Simulation summary

1. Sc4Ni5Zn in P4/mmm, neutral Zn vacancy, 40-atom cell, from the pure elements: hybrid DFT (HSE06) (remark: doubtful: it includes the strain energy of another functional's geometry) formation energy 1.8 eV
2. MgMnZn6(010) in Amm2, 4.1 Å thin film: hybrid DFT (HSE06) theoretical band gap 0.0 eV
3. CaCuO2 in P4/mmm, Te replacing Cu (Te_Cu), site fraction 1/8: BEEF-vdW substitution energy 0.4 eV
4. Sr3In7Ga4 in P-1, Hg replacing In (Hg_In) (5-fold site), site fraction 1/14: DFT (r2SCAN) substitution energy 0.0 eV